Sc3GaO6 (R3), -1.5% biaxial strain in the (11-20) plane; r2SCAN; atomic volume: 11.1 Å³/atom
TaOTe (Pmn21, orthorhombic); PBEsol; a: 3.547 Å; b: 5.336 Å; c: 5.592 Å; density: 10.18 g/cm^3; average distance from each atom to its closest neighbor: 2.292 Å
HfMoWTiO8 (Pmmm, orthorhombic), -1% biaxial strain in the (100) plane; PBE; net magnetization: 0.23 Bohr magnetons per atom
PbS, sheet, on the lattice of SnS; PBEsol; CBM depth below vacuum: 2.79 eV
CdZnSn2O6 (R3, rhombohedral); MACE-MPA-0 (machine-learned potential); elastic stiffness coefficient c44: 17.72 GPa; Poisson's ratio from the Hill-averaged bulk and shear moduli: 0.374; polycrystalline longitudinal elastic wave velocity v_l: 5.127 km/s; polycrystalline transverse sound velocity: 2.302 km/s; Debye temperature from elastic constants: 331.7 K
Y2MgP2Br2 (R3m); PET-OMat-S (machine-learned potential); ΔE_f: -1.33 eV atom⁻¹
InVTe4 (P2/m, monoclinic), +2.25% biaxial strain in the (001) plane; PBE+D3(BJ); atomic volume: 27.9 Å³/atom
wurtzite cadmium sulfide (P63mc, hexagonal), +1% biaxial strain in the (0001) plane; Stillinger-Weber (force field); elastic strain energy: 2.107 meV/atom; half-trace of the in-plane stress tensor (compression negative): 1.340 GPa
Zr3GeO8 (P-43m, cubic); LAK (remark: without LO-TO splitting); maximum zone-center phonon frequency (no LO-TO splitting): 763 cm⁻¹
SbFeSe3 (R3c, rhombohedral); LDA+U; net magnetization: 0.00 Bohr magnetons per atom
GeSi3O8 (Cmmm, orthorhombic); r2SCAN+rVV10; electron band mass: 0.45 m_0
GdWB4 (Pbam, orthorhombic); PBE+U; a: 6.067 Å; b: 11.73 Å; c: 3.652 Å